DFT results

With r2SCAN on HSE06 geometries, we obtain for a carbon–calcium defect pair (CN–CaAl) in wurtzite aluminum nitride (charge +1, spin 1/2, about Cs symmetry, nucleus: N with 4 Al at 1.85 to 1.90 Å, 2.82 Å from the atom with the most spin, mean of 2 alike) (remark: this charge is never the stable one; in a test radical the isotropic part was over 25% off the all-electron value) an isotropic ¹⁴N hfcc of 4.41 MHz and a dipolar hyperfine coupling T of ¹⁴N (A∥ = A_iso + 2T) of 3.70 MHz. Calculations on S on N's site next to a vacancy of Ga in wurtzite GaN (P63mc) (charge +1, spin 3/2, about C3v symmetry, nucleus: N with 3 Ga at 1.93 to 1.94 Å, with the most spin, mean of 3 alike) with HSE06 (remark: the ground state is unsure) yield an isotropic ¹⁴N hfcc of 12.2 MHz, a dipolar hyperfine coupling T of ¹⁴N (A∥ = A_iso + 2T) of 13.0 MHz, a CQ(¹⁴N) of 4.24 MHz, an asymmetry parameter of the electric-field-gradient (EFG) tensor of 0.02, a Voronoi spin population of the atom of 0.854 electrons and an atomic s spin population ρs (PAW sphere) of 0.024 electrons.